Relaxed structures from a DFT study of these cases:
- an O vacancy with added H near the interface of amorphous SiO2 on amorphous InGaZnO4
- an O vacancy near the interface of amorphous SiO2 on amorphous InGaZnO4

They can include metastable forms and reference structures, such as a clean host or a free molecule. Learned potentials proposed many of the starting structures, and made any amorphous part.

A periodic cell (Ga20HIn20O149Si35Zn20, charge +2, net moment 1 μB), relaxed in r2SCAN:
245
Lattice="11 0 0 0 11 0 0 0 26.3236" pbc="T T T"
Si 8.944 9.842 0.129
O 4.91 10.187 0.147
O 8.236 0.327 0.296
O 6.083 1.972 0.341
O 1.08 7.612 0.278
In 4.53 5.328 0.351
O 5.272 7.261 0.529
O 7.622 8.915 0.47
Zn 8.77 2.133 0.595
Zn 0.121 5.81 0.719
Ga 6.338 0.251 0.805
O 9.151 6.038 0.862
O 2.087 10.329 0.943
O 2.372 2.463 1.097
O 10.015 9.386 1.244
H 5.402 7.52 1.465
Ga 0.804 8.825 1.85
In 8.693 7.644 1.996
O 8.817 3.08 2.213
O 0.69 4.704 2.239
In 1.897 0.939 2.42
O 4.187 5.049 2.368
O 6.268 10.951 2.566
Zn 2.487 3.999 2.728
O 2.293 8.198 2.848
Ga 10.428 3.516 2.957
O 10.634 7.465 3.001
O 5.904 2.775 3.184
Zn 5.051 9.487 3.15
O 0.251 1.922 3.28
O 0.722 10.236 3.258
O 3.532 10.752 3.279
Zn 3.497 6.808 3.38
O 5.188 7.684 3.543
Zn 7.726 2.369 3.633
O 2.993 2.408 3.732
Ga 5.523 4.502 3.656
O 8.03 8.533 3.753
O 7.011 5.546 3.936
In 4.92 1.182 4.049
Zn 0.491 5.932 3.992
Ga 2.281 9.617 4.101
Zn 7.44 10.319 4.129
O 2.369 5.56 4.374
O 8.56 0.804 4.485
O 10.176 4.426 4.585
In 10.694 0.549 4.783
Zn 6.694 7.323 4.821
In 9.862 8.222 4.85
O 5.689 10.377 5.008
O 4.763 4.535 5.376
O 1.818 0.464 5.479
Ga 2.598 2.111 5.516
In 8.243 4.906 5.538
O 7.252 3.035 5.624
O 2.848 8.835 5.647
O 0.256 6.896 5.941
O 8.613 6.933 5.931
O 10.778 9.724 5.859
O 4.381 1.854 6.034
Ga 3.095 5.012 6.011
Zn 4.808 9.15 6.222
O 1.898 3.574 6.423
Zn 10.876 3.657 6.381
O 10.285 1.809 6.451
In 8.142 1.346 6.603
Ga 1.807 7.619 6.586
Ga 5.591 3.442 6.733
O 6.161 7.846 6.841
O 8.194 10.318 7.091
O 2.969 6.353 7.221
O 9.476 4.732 7.331
In 1.968 10.508 7.349
Ga 9.99 6.594 7.443
O 6.682 4.864 7.563
O 6.218 1.68 7.702
Zn 10.033 9.795 7.688
O 4.134 10.14 7.739
Ga 4.517 0.947 7.829
Ga 7.507 8.756 7.798
O 4.144 3.889 7.986
O 2.716 1.356 8.131
O 1.544 8.605 8.146
Zn 5.644 6.488 8.323
O 9.209 8.082 8.281
Zn 10.49 1.698 8.548
O 8.588 2.214 8.546
Ga 2.45 3.141 8.475
O 0.296 10.949 8.57
Ga 7.974 4.006 8.658
O 0.392 6.165 8.686
O 0.609 3.295 8.849
In 2.286 6.948 9.371
O 4.344 7.588 9.379
Ga 6.755 1.455 9.521
O 6.851 9.177 9.492
Ga 10.768 4.741 9.653
O 4.963 0.715 9.783
In 4.75 9.562 9.838
O 6.655 3.3 9.945
Zn 4.856 4.068 9.91
O 8.94 4.957 9.926
Zn 0.87 9.678 10.103
O 3.134 3.042 10.283
O 6.256 6.072 10.394
O 3.426 5.567 10.564
O 2.805 10.122 10.761
O 7.649 0.683 10.894
In 8.326 9.617 10.926
O 10.26 10.36 10.932
In 3.085 1.136 11.028
O 1.352 8 11.039
Ga 7.905 5.856 11.223
O 0.494 5.035 11.326
Ga 4.754 6.698 11.295
O 9.752 2.545 11.432
Zn 2.3 4.269 11.52
O 8.931 7.325 11.659
Ga 10.534 0.928 11.904
In 7.741 2.639 11.884
O 4.777 8.507 11.937
O 1.237 1.63 11.993
O 5.677 2.521 12.314
In 0.122 6.948 12.362
Zn 10.535 3.899 12.621
O 7.614 4.654 12.589
In 2.676 8.95 12.703
O 7.587 9.498 12.865
O 4.553 5.717 13.029
O 3.566 1.125 13.084
O 2.186 6.896 13.326
O 2.427 4.186 13.447
O 9.896 0.095 13.483
Si 5.089 1.536 13.506
Ga 5.76 9.199 13.462
O 5.916 0.14 13.602
Zn 8.507 7.903 13.558
O 10.31 5.548 13.723
O 10.396 8.426 13.712
O 1.355 10.192 13.72
Si 3.094 5.646 13.843
Zn 7.886 0.2 13.899
In 5.939 4.217 13.877
In 1.871 2.063 14.028
O 8.193 2.141 14.048
O 10.829 2.733 14.128
Si 10.837 9.919 14.163
O 6.57 7.681 14.272
O 4.065 9.236 14.404
O 5.111 2.516 14.759
Si 9.455 2.611 14.989
Si 9.76 5.519 15.246
O 3.375 5.706 15.428
O 8.614 6.695 15.36
O 6.348 5.274 15.519
Si 6.954 6.725 15.537
O 9.093 4.086 15.561
O 10.442 10.078 15.746
O 1.95 2.015 16.023
Si 4.024 9.691 15.981
O 9.745 1.625 16.234
O 5.391 10.527 16.207
O 7.92 10.846 16.247
O 10.936 5.802 16.309
O 2.747 10.556 16.413
Si 9.521 0.076 16.617
O 4.351 3.723 16.876
Si 3.559 5.102 16.919
O 6.577 7.453 16.919
O 4.105 8.413 16.949
Si 6.538 0.194 17.098
Si 2.42 0.984 17.142
O 6.277 1.775 17.294
O 2.089 4.871 17.573
Si 0.598 5.466 17.732
Si 5.175 7.494 17.73
Si 4.93 2.554 17.797
O 4.417 6.086 17.88
O 3.754 1.454 17.96
O 9.806 10.844 18.178
O 1.279 0.759 18.282
O 10.677 4.447 18.597
O 0.695 6.857 18.555
O 6.661 10.503 18.553
Si 10.91 0.598 19.105
O 5.342 3.27 19.201
O 5.651 8.1 19.154
O 10.253 2.016 19.527
O 2.71 8.239 19.585
Si 5.959 9.603 19.68
Si 10.532 3.541 19.917
Si 1.444 7.276 19.9
O 4.488 10.193 20.091
O 0.135 10.748 20.454
Si 4.926 3.986 20.56
O 5.057 5.607 20.635
O 1.988 5.977 20.72
Si 3.47 9.115 20.725
O 0.863 3.587 20.829
O 0.444 8.137 20.837
O 3.386 3.667 20.91
O 9.352 4.11 20.908
O 6.861 9.501 21.009
Si 2.074 4.481 21.33
Si 0.73 9.624 21.43
O 4.341 8.074 21.62
O 2.332 9.831 21.626
O 5.876 3.413 21.728
Si 5.109 6.683 21.829
O 6.379 0.792 22.063
O 6.675 6.882 22.17
Si 6.938 10.307 22.411
Si 9.145 3.891 22.488
Si 6.564 2.28 22.609
O 8.111 2.7 22.803
O 8.517 10.486 22.759
O 0.015 9.696 22.878
O 2.129 4.716 22.97
O 9.024 7.9 22.996
O 10.522 3.558 23.25
O 8.543 5.263 23.232
O 4.332 6.111 23.176
Si 7.883 6.788 23.205
Si 9.524 9.408 23.384
Si 2.801 5.98 23.688
O 6.21 9.595 23.664
O 1.811 7.291 23.78
O 5.871 2.279 24.068
O 7.303 6.856 24.733
Si 10.945 3.683 24.812
O 9.542 9.587 24.994
O 1.211 2.667 25.071
O 0.265 5.173 25.26
O 3.061 8.94 25.323
O 3.099 0.791 25.407
O 3.019 6.133 25.395
Si 2.107 7.626 25.364
In 6.078 8.527 25.369
Si 5.546 2.89 25.482
O 3.915 3.281 25.551
O 9.503 3.312 25.611
In 8.232 5.109 25.638
Si 2.581 2.281 25.84
O 6.204 4.382 25.759
Si 3.268 10.341 26.154

A periodic cell (Ga20HIn20O149Si35Zn20, charge +3), relaxed in r2SCAN:
245
Lattice="11 0 0 0 11 0 0 0 26.3236" pbc="T T T"
O 4.537 2.748 0.03
O 3.902 7.151 0.131
O 6.961 1.636 0.197
O 7.507 9.617 0.212
Si 9.22 9.801 0.198
In 4.598 4.885 0.364
O 1.235 7.58 0.471
O 9.579 0.263 0.634
Zn 8.989 2.001 0.639
Zn 0.175 5.819 0.684
Ga 6.352 0.02 0.771
O 2.278 10.601 0.89
O 2.269 2.795 1.006
O 9.159 5.921 0.982
H 3.891 7.454 1.057
O 9.83 8.758 1.291
Ga 0.636 8.607 2.082
O 8.918 3.135 2.194
In 1.939 1.092 2.256
O 0.723 4.83 2.284
O 4.318 5.24 2.362
In 8.666 7.228 2.375
O 6.181 10.902 2.536
Zn 2.53 4.129 2.73
Ga 10.503 3.572 2.946
O 2.335 8.258 2.904
O 5.968 2.866 3.085
O 0.642 10.224 3.17
O 0.374 2.002 3.303
O 10.634 7.368 3.273
Zn 4.981 9.523 3.319
O 3.518 10.839 3.31
Zn 7.792 2.415 3.548
O 3.068 2.494 3.638
Ga 5.629 4.594 3.624
Zn 3.475 6.897 3.645
O 7.145 5.687 3.811
O 8.006 8.533 3.824
In 4.956 1.277 3.983
Ga 2.214 9.772 4.102
Zn 7.428 10.344 4.083
Zn 0.544 5.878 4.207
O 5.043 7.847 4.152
O 8.556 0.824 4.423
O 2.435 5.515 4.457
O 10.207 4.412 4.619
In 10.688 0.601 4.712
Zn 6.74 7.341 5.027
In 9.828 8.29 5.013
O 5.736 10.524 5.05
O 4.887 4.647 5.339
O 1.804 0.512 5.405
Ga 2.601 2.155 5.407
O 7.279 3.078 5.545
In 8.297 4.909 5.537
O 2.727 8.945 5.666
O 10.787 9.82 5.877
O 4.39 1.938 5.957
O 0.232 6.933 6.036
O 8.576 6.926 5.962
Ga 3.216 4.994 6.139
Zn 4.797 9.131 6.133
O 10.258 1.814 6.419
O 1.905 3.578 6.378
Zn 10.897 3.643 6.452
In 8.135 1.369 6.558
Ga 1.798 7.668 6.632
Ga 5.632 3.471 6.69
O 6.179 7.904 6.948
O 8.214 10.356 7.1
O 2.985 6.427 7.228
O 9.49 4.757 7.344
In 1.979 10.533 7.298
O 6.703 4.882 7.542
Ga 10.008 6.598 7.539
O 6.216 1.747 7.648
Ga 4.544 0.944 7.738
Zn 10.051 9.867 7.731
O 4.163 10.143 7.677
O 4.089 3.99 7.852
Ga 7.515 8.831 7.869
O 2.753 1.372 8.041
O 1.539 8.652 8.19
O 9.232 8.132 8.267
Ga 2.438 3.133 8.409
Zn 5.7 6.55 8.39
O 8.568 2.24 8.52
O 0.341 0.01 8.556
Zn 10.454 1.705 8.555
Ga 7.973 4.035 8.665
O 0.412 6.17 8.742
O 0.592 3.309 8.782
In 2.301 6.978 9.4
O 4.343 7.628 9.417
Ga 6.741 1.497 9.501
O 6.863 9.229 9.547
O 4.967 0.746 9.715
Ga 10.782 4.724 9.684
In 4.748 9.604 9.83
O 6.621 3.342 9.909
Zn 4.836 4.117 9.87
O 8.951 4.99 9.92
Zn 0.895 9.709 10.099
O 3.135 3.059 10.199
O 6.281 6.136 10.382
O 3.472 5.568 10.547
O 2.817 10.161 10.751
O 7.643 0.73 10.875
O 10.268 10.414 10.884
In 3.098 1.173 11.011
In 8.335 9.671 10.985
O 1.371 8.031 11.056
Ga 7.921 5.892 11.23
O 0.531 5.036 11.331
Ga 4.77 6.735 11.311
O 9.754 2.581 11.404
Zn 2.338 4.269 11.505
O 8.936 7.366 11.66
Ga 10.548 0.966 11.889
In 7.739 2.657 11.89
O 1.247 1.687 11.966
O 4.775 8.542 11.956
O 5.669 2.538 12.294
In 0.134 6.966 12.365
Zn 10.559 3.905 12.62
O 7.589 4.675 12.567
In 2.679 8.977 12.723
O 7.59 9.521 12.908
O 4.554 5.747 13.024
O 3.565 1.145 13.062
O 2.183 6.909 13.336
O 9.888 0.115 13.447
O 2.441 4.197 13.427
Si 5.085 1.561 13.494
Ga 5.746 9.224 13.495
O 5.909 0.164 13.589
Zn 8.51 7.92 13.579
O 10.253 5.565 13.669
O 10.408 8.454 13.697
O 1.35 10.243 13.705
Si 3.096 5.658 13.846
Zn 7.875 0.22 13.941
In 5.931 4.244 13.878
In 1.879 2.075 14.025
O 8.191 2.159 14.035
O 10.831 2.736 14.124
Si 10.832 9.952 14.147
O 6.552 7.704 14.292
O 4.039 9.245 14.429
O 5.097 2.547 14.743
Si 9.451 2.627 14.984
Si 9.744 5.538 15.209
O 3.392 5.688 15.428
O 8.604 6.718 15.352
O 9.088 4.105 15.543
O 6.351 5.287 15.523
Si 6.942 6.744 15.553
O 10.423 10.104 15.725
O 2.001 2.05 16.012
Si 4.003 9.711 16.007
O 9.723 1.636 16.226
O 10.966 5.823 16.209
O 5.37 10.565 16.165
O 7.903 10.843 16.259
O 2.725 10.572 16.453
Si 9.507 0.087 16.619
O 4.356 3.73 16.93
Si 3.546 5.1 16.932
O 6.568 7.454 16.945
O 4.123 8.454 16.997
Si 6.508 0.194 17.094
Si 2.421 1.023 17.156
O 6.281 1.778 17.293
O 2.06 4.887 17.555
Si 0.586 5.538 17.662
Si 4.947 2.552 17.833
Si 5.169 7.494 17.765
O 4.389 6.098 17.894
O 3.763 1.454 17.99
O 9.81 10.859 18.176
O 1.242 0.874 18.268
O 0.709 6.976 18.395
O 10.605 4.58 18.536
O 6.553 10.477 18.537
Si 10.868 0.705 19.084
O 5.413 3.231 19.245
O 5.653 8.052 19.209
O 10.114 2.111 19.407
O 2.723 8.242 19.609
Si 5.976 9.555 19.715
Si 10.414 3.631 19.821
Si 1.374 7.362 19.796
O 4.548 10.072 20.319
Si 4.829 3.945 20.545
O 0.134 10.926 20.473
O 3.238 3.745 20.593
O 1.765 6.016 20.613
O 0.739 3.58 20.731
O 5.061 5.548 20.714
O 0.351 8.273 20.662
O 9.266 4.247 20.837
Si 3.442 9.02 20.844
O 7.034 9.538 20.94
Si 1.95 4.514 21.15
Si 0.669 9.703 21.367
O 2.269 9.796 21.654
O 4.133 7.87 21.781
O 5.498 3.298 21.863
O 6.399 0.824 22.007
Si 5.022 6.551 21.966
O 6.566 6.926 22.282
Si 6.905 10.332 22.341
Si 9.057 3.964 22.406
Si 6.459 2.29 22.626
O 7.98 2.811 22.636
O 2.068 4.643 22.781
O 10.912 9.706 22.797
O 8.967 7.87 22.97
O 8.362 10.418 23.067
O 10.427 3.597 23.158
O 8.44 5.284 23.286
O 4.426 5.798 23.325
Si 7.806 6.811 23.263
Si 9.505 9.342 23.447
O 5.87 9.628 23.366
Si 2.956 5.37 23.874
O 5.96 2.247 24.169
O 2.27 6.706 24.491
Si 10.825 3.622 24.734
O 7.274 6.971 24.834
O 1.169 2.78 25.006
In 6.184 8.778 25.103
O 2.793 9.218 25.149
O 9.671 9.304 25.054
O 3.058 1.085 25.219
O 3.164 4.329 25.172
O 10.828 5.178 25.24
O 9.419 3.136 25.484
In 8.488 5.076 25.598
Si 6.025 2.675 25.693
Si 2.415 7.747 25.695
Si 2.663 2.628 25.751
O 6.519 4.255 25.938
Si 3.216 10.621 25.924
O 4.875 10.261 26.186

A periodic cell (Ga20HIn20O149Si35Zn20, charge +1), relaxed in r2SCAN:
245
Lattice="11 0 0 0 11 0 0 0 26.3236" pbc="T T T"
Si 9.344 10.072 0.146
O 4.827 10.257 0.059
O 7.646 10.017 0.205
O 6.751 1.941 0.35
O 4.529 3.583 0.486
In 4.874 5.806 0.515
O 9.815 0.517 0.567
Zn 0.355 5.623 0.607
O 1.427 7.346 0.55
Ga 6.287 0.233 0.733
Zn 8.846 2.113 0.66
O 2.083 2.41 0.704
O 2.076 10.295 0.8
O 9.444 5.932 0.961
O 6.552 7.446 1.163
O 9.968 8.951 1.167
Zn 2.958 3.772 1.965
H 6.065 7.676 2.007
Ga 0.778 8.632 1.952
In 1.784 0.902 2.148
In 8.704 7.433 2.051
O 9.027 3.178 2.246
O 1.022 4.686 2.234
O 6.189 0.012 2.508
O 4.257 5.295 2.527
Ga 10.666 3.574 2.927
O 2.346 8.292 2.955
O 10.711 7.375 3.11
O 6.009 2.881 3.176
Zn 4.933 9.568 3.152
O 0.649 10.238 3.156
O 3.476 10.842 3.199
O 0.444 1.983 3.363
O 3.11 2.458 3.442
Zn 3.555 6.899 3.491
Zn 7.835 2.478 3.559
O 5.275 7.812 3.619
Ga 5.589 4.6 3.656
O 8.127 8.582 3.699
In 4.94 1.268 3.919
O 7.11 5.637 3.875
Zn 0.742 5.908 3.961
Zn 7.426 10.342 3.983
Ga 2.227 9.786 4.118
O 8.536 0.839 4.413
O 10.346 4.499 4.556
In 10.67 0.59 4.707
O 2.428 6.13 4.891
Zn 6.783 7.402 4.854
In 9.916 8.226 4.863
O 5.718 10.484 4.96
Ga 2.57 2.195 5.2
O 1.822 0.515 5.378
O 4.826 4.61 5.37
In 8.394 4.973 5.422
O 7.337 3.147 5.605
O 2.835 8.975 5.668
O 10.762 9.806 5.812
O 4.323 1.911 5.902
O 8.566 7.001 5.91
O 0.21 6.984 6.069
Zn 4.836 9.239 6.146
Ga 3.221 5.003 6.213
O 1.915 3.582 6.268
O 10.256 1.857 6.388
Zn 10.912 3.696 6.385
Ga 1.937 7.517 6.449
In 8.126 1.381 6.525
Ga 5.655 3.491 6.669
O 6.143 7.919 6.846
O 8.193 10.387 7.118
O 9.463 4.796 7.306
In 1.981 10.491 7.253
O 3.078 6.394 7.403
Ga 10.023 6.651 7.509
O 6.185 1.764 7.611
O 6.613 4.918 7.608
Zn 10.045 9.819 7.648
Ga 4.492 1.004 7.696
O 4.185 10.187 7.696
Ga 7.496 8.814 7.786
O 4.067 3.908 7.867
O 2.708 1.325 8.125
O 1.566 8.602 8.08
Zn 5.59 6.576 8.312
O 9.191 8.136 8.289
Ga 2.418 3.099 8.41
Zn 10.454 1.694 8.462
O 8.551 2.25 8.495
O 0.315 10.977 8.504
Ga 7.961 4.062 8.61
O 0.578 3.317 8.732
O 0.374 6.188 8.765
In 2.288 7.011 9.359
Ga 6.751 1.498 9.456
O 4.355 7.667 9.456
O 6.84 9.217 9.478
O 4.972 0.781 9.718
Ga 10.77 4.722 9.661
Zn 4.834 4.138 9.826
In 4.749 9.647 9.801
O 6.621 3.335 9.904
O 8.937 4.945 9.925
Zn 0.906 9.695 10.029
O 3.115 3.08 10.214
O 6.26 6.129 10.393
O 3.464 5.596 10.54
O 2.813 10.162 10.748
O 7.647 0.717 10.845
In 8.336 9.628 10.876
O 10.273 10.368 10.861
In 3.108 1.178 10.98
O 1.366 8.034 11.054
Ga 7.902 5.883 11.204
O 0.519 5.013 11.321
Ga 4.759 6.759 11.293
O 9.754 2.553 11.396
Zn 2.351 4.313 11.504
O 8.93 7.351 11.63
Ga 10.544 0.93 11.839
In 7.729 2.689 11.821
O 1.242 1.642 11.954
O 4.749 8.545 11.997
O 5.688 2.533 12.318
In 0.12 6.947 12.336
Zn 10.556 3.873 12.604
O 7.581 4.681 12.565
In 2.671 8.971 12.722
O 7.544 9.504 12.797
O 3.576 1.147 13.049
O 4.542 5.761 13.045
O 9.892 0.092 13.413
O 2.431 4.204 13.432
O 2.163 6.905 13.364
Si 5.086 1.569 13.515
Zn 8.484 7.929 13.536
Ga 5.729 9.23 13.511
O 5.903 0.162 13.636
O 10.203 5.54 13.624
Zn 7.88 0.229 13.709
O 10.377 8.427 13.675
O 1.336 10.202 13.737
In 5.93 4.258 13.876
Si 3.091 5.66 13.872
In 1.876 2.074 13.984
O 8.187 2.131 13.985
O 10.825 2.716 14.128
Si 10.806 9.92 14.138
O 6.607 7.779 14.364
O 4.044 9.236 14.483
O 5.081 2.57 14.757
Si 9.431 2.579 14.96
Si 9.721 5.489 15.17
O 8.617 6.686 15.383
O 9.049 4.061 15.507
O 6.322 5.33 15.518
O 3.393 5.672 15.459
Si 6.963 6.764 15.597
O 10.344 10.056 15.701
O 2.074 2.058 15.961
O 10.994 5.718 16.121
Si 4.011 9.713 16.057
O 9.678 1.577 16.199
O 5.349 10.599 16.246
O 7.866 10.777 16.449
O 2.705 10.552 16.475
Si 9.469 0.035 16.643
O 4.364 3.753 17.028
Si 3.557 5.128 16.985
O 6.602 7.448 17.011
Si 2.432 1.034 17.123
O 4.161 8.477 17.076
Si 6.475 0.192 17.219
O 6.281 1.792 17.364
O 2.057 4.953 17.596
Si 0.548 5.531 17.616
Si 5.21 7.517 17.845
Si 4.935 2.543 17.904
O 4.417 6.122 17.941
O 3.756 1.436 17.991
O 1.226 0.97 18.201
O 9.886 10.795 18.176
O 0.563 7.018 18.268
O 10.558 4.574 18.483
O 6.415 10.538 18.701
Si 10.884 0.742 19.043
O 10.025 2.096 19.294
O 5.691 8.073 19.299
O 5.34 3.121 19.373
O 2.602 8.091 19.626
Si 1.138 7.396 19.714
Si 10.311 3.608 19.755
Si 5.851 9.592 19.875
O 3.102 4.061 20.37
O 4.345 9.95 20.375
O 0.261 0.062 20.455
O 0.152 8.429 20.474
Si 4.678 3.867 20.622
O 1.283 6.043 20.579
O 0.638 3.514 20.663
O 9.113 4.18 20.721
O 5.259 5.365 20.878
Si 3.325 8.812 20.892
Si 1.752 4.585 21.054
O 6.762 9.729 21.201
Si 0.6 9.748 21.315
O 2.166 9.585 21.717
O 4.029 7.64 21.793
O 4.899 3.002 21.973
Si 4.995 6.38 22.103
Si 8.795 3.979 22.292
O 7.481 3.078 22.493
O 6.456 6.932 22.491
O 6.071 0.827 22.732
O 1.909 4.684 22.655
O 10.825 9.822 22.715
Si 6.762 10.369 22.703
Si 6.062 2.419 22.923
O 8.888 8.045 22.882
O 10.102 3.376 23.023
O 8.52 5.401 23.125
O 8.329 10.616 23.075
Si 7.841 6.894 23.272
O 4.358 5.503 23.355
Si 9.435 9.496 23.412
O 6.075 9.399 23.788
Si 2.91 4.926 23.87
O 5.724 2.803 24.459
Si 10.522 3.346 24.593
O 2.926 3.531 24.709
O 0.681 2.233 24.808
O 2.362 6.177 24.783
O 7.575 6.987 24.891
O 9.693 9.481 25.003
O 2.956 0.762 25.148
O 10.865 4.826 25.194
O 9.079 3.084 25.349
O 3.058 8.818 25.261
Si 2.201 2.226 25.407
In 8.587 5.171 25.617
In 6.342 8.591 25.605
Si 2.696 7.337 25.851
Si 5.88 3.19 26.023
Si 3.195 10.336 25.96
O 6.66 4.631 26.186

A periodic cell (Ga20HIn20O149Si35Zn20, charge +3), relaxed in r2SCAN:
245
Lattice="11 0 0 0 11 0 0 0 26.3236" pbc="T T T"
Si 9.451 10.165 0.008
O 7.767 10.142 0.092
O 10.045 0.606 0.205
O 6.748 4.623 0.233
O 7.003 1.887 0.343
O 4.702 3.048 0.427
O 1.171 7.578 0.398
Zn 9.039 2.127 0.546
Ga 6.334 0.23 0.71
Zn 0.234 5.668 0.679
O 2.083 2.56 0.755
O 2.19 10.496 0.751
O 9.345 6.044 0.99
O 6.705 7.69 0.971
O 10.01 9.174 1.194
In 6.008 5.978 1.814
In 8.711 7.718 1.913
Ga 0.699 8.666 2.054
In 1.859 0.938 2.194
O 9.003 3.119 2.189
Zn 2.688 3.839 2.171
O 0.885 4.739 2.28
O 6.18 10.824 2.447
O 4.195 5.08 2.52
O 2.329 8.21 2.88
Ga 10.587 3.526 2.965
Zn 4.979 9.334 2.991
O 10.641 7.426 3.12
O 0.71 10.251 3.149
O 5.915 2.559 3.168
O 3.505 10.69 3.176
O 0.411 1.95 3.35
O 3.08 2.409 3.515
Zn 7.791 2.38 3.456
Zn 3.416 6.752 3.53
O 5.216 7.513 3.452
O 6.848 5.268 3.629
O 8.037 8.566 3.662
Ga 5.319 4.151 3.788
In 4.903 0.988 4.015
Zn 7.415 10.327 3.98
Zn 0.556 5.904 4.071
Ga 2.247 9.703 4.12
O 8.514 0.813 4.402
O 10.232 4.423 4.572
In 10.661 0.53 4.711
Zn 6.638 7.367 4.796
O 2.32 5.995 4.903
In 9.738 8.144 4.917
O 5.669 10.166 4.892
Ga 2.553 2.097 5.288
O 1.808 0.407 5.392
In 8.262 4.849 5.388
O 4.713 4.474 5.461
O 7.218 3.067 5.585
O 8.292 6.847 5.65
O 2.811 8.837 5.644
O 10.706 9.712 5.751
O 4.297 1.752 5.935
O 0.09 6.879 6.05
Zn 4.761 9.117 6.24
O 1.836 3.483 6.301
Ga 3.112 4.905 6.3
O 10.225 1.77 6.402
Zn 10.841 3.615 6.426
In 8.1 1.342 6.54
Ga 1.84 7.439 6.454
Ga 5.599 3.417 6.786
O 6.101 7.854 6.914
O 8.171 10.323 7.071
O 9.394 4.749 7.27
In 1.951 10.406 7.295
O 2.991 6.336 7.413
O 6.145 1.7 7.646
O 6.579 4.854 7.622
Ga 10.067 6.502 7.608
Zn 10.032 9.723 7.612
O 4.128 10.114 7.749
Ga 4.448 0.928 7.784
Ga 7.445 8.796 7.813
O 3.993 3.824 7.911
O 1.471 8.504 8.03
O 2.653 1.257 8.136
O 9.142 8.013 8.108
Zn 5.638 6.538 8.406
Zn 10.402 1.592 8.515
O 8.52 2.217 8.501
Ga 2.359 3.01 8.502
O 0.265 10.874 8.515
Ga 7.938 4.034 8.645
O 0.518 3.218 8.785
O 0.402 6.046 8.803
In 2.28 6.98 9.384
Ga 6.717 1.488 9.5
O 4.332 7.643 9.482
O 6.868 9.234 9.517
O 4.941 0.746 9.754
Ga 10.763 4.612 9.766
O 6.593 3.325 9.922
Zn 4.793 4.081 9.899
O 8.935 4.957 9.913
In 4.755 9.607 9.889
Zn 0.871 9.716 10.137
O 3.081 3.029 10.271
O 6.29 6.162 10.397
O 3.488 5.553 10.567
O 2.8 10.144 10.806
O 7.625 0.738 10.88
O 10.259 10.448 10.912
O 1.352 8.017 11.04
In 8.325 9.691 10.969
In 3.1 1.15 11.095
Ga 7.923 5.897 11.226
Ga 4.775 6.739 11.325
O 9.749 2.591 11.429
O 0.534 5.001 11.38
Zn 2.361 4.298 11.568
O 8.944 7.373 11.645
Ga 10.55 0.983 11.937
In 7.721 2.669 11.892
O 1.251 1.681 12.031
O 4.794 8.555 12.005
O 5.67 2.558 12.341
In 0.138 6.961 12.368
O 7.597 4.685 12.574
Zn 10.526 3.907 12.669
In 2.71 8.969 12.778
O 7.593 9.54 12.895
O 3.584 1.164 13.139
O 4.587 5.78 13.061
O 2.206 6.92 13.373
O 9.903 0.117 13.486
O 2.476 4.231 13.49
Ga 5.776 9.243 13.54
O 5.932 0.193 13.644
Si 5.107 1.594 13.559
Zn 8.517 7.931 13.573
O 10.203 5.58 13.655
O 10.406 8.448 13.695
O 1.362 10.213 13.734
Zn 7.897 0.238 13.94
In 5.975 4.289 13.936
Si 3.143 5.687 13.904
In 1.899 2.131 14.067
O 8.213 2.175 14.06
O 10.846 2.748 14.163
Si 10.841 9.936 14.169
O 6.634 7.764 14.376
O 4.096 9.238 14.501
O 5.13 2.597 14.799
Si 9.468 2.627 15.025
Si 9.777 5.543 15.221
O 8.67 6.735 15.436
O 3.488 5.719 15.479
O 9.12 4.113 15.582
O 6.393 5.348 15.577
Si 7.015 6.793 15.639
O 10.423 10.073 15.743
O 2.076 2.112 16.044
O 0.089 5.798 16.112
Si 4.072 9.748 16.067
O 9.752 1.614 16.247
O 5.413 10.639 16.222
O 2.769 10.602 16.447
O 7.927 10.838 16.362
Si 9.536 0.065 16.656
Si 3.655 5.178 17.009
O 6.665 7.51 17.036
O 4.45 3.798 17.073
O 4.23 8.543 17.116
Si 6.543 0.238 17.184
Si 2.486 1.052 17.158
O 6.347 1.831 17.364
O 2.154 5.005 17.605
Si 0.65 5.584 17.602
Si 5.002 2.568 17.93
Si 5.281 7.58 17.88
O 3.822 1.461 18.004
O 4.496 6.18 17.97
O 9.896 10.82 18.2
O 1.305 0.891 18.254
O 0.65 7.046 18.305
O 10.668 4.595 18.427
O 6.531 10.563 18.653
Si 10.932 0.738 19.058
O 10.143 2.132 19.279
O 5.764 8.14 19.337
O 5.404 3.11 19.419
O 2.682 8.215 19.59
Si 10.417 3.65 19.702
Si 1.264 7.438 19.727
Si 5.946 9.678 19.859
O 4.445 10.061 20.358
O 0.24 0.071 20.494
O 3.168 3.954 20.51
O 0.261 8.425 20.53
O 9.189 4.231 20.612
O 1.526 6.105 20.604
O 0.691 3.618 20.689
Si 4.761 3.872 20.666
O 5.245 5.416 20.833
Si 3.408 8.931 20.853
Si 1.847 4.62 21.112
O 6.862 9.896 21.176
Si 0.678 9.776 21.328
O 2.257 9.696 21.699
O 4.074 7.743 21.764
Si 5.046 6.483 22.02
O 5.09 3.094 22.054
Si 8.908 4.011 22.175
O 6.529 7.03 22.311
O 7.707 2.97 22.377
O 1.985 4.761 22.743
Si 6.849 10.436 22.707
O 8.976 8.043 22.768
O 10.943 9.807 22.762
O 6.176 0.891 22.918
Si 6.279 2.491 22.946
O 10.235 3.548 22.972
O 8.518 5.404 22.959
Si 7.901 6.898 23.092
O 8.418 10.603 23.133
O 4.446 5.654 23.341
Si 9.52 9.457 23.374
O 6.113 9.394 23.697
Si 3.024 5.113 23.895
O 6.12 3.083 24.466
Si 10.592 3.593 24.541
O 7.61 6.944 24.713
O 0.762 2.505 24.786
O 2.525 6.435 24.798
O 3.038 3.817 24.922
O 9.756 9.312 24.979
O 2.99 1.016 25.092
O 2.899 9.108 25.093
O 10.906 5.077 25.165
O 9.163 3.287 25.318
Si 2.22 2.428 25.456
Si 2.145 7.781 25.502
In 6.565 8.639 25.466
In 8.552 5.293 25.602
Si 3.251 10.594 25.885
Si 6.172 3.162 26.072
H 4.098 3.553 26.173
O 4.861 10.399 26.219
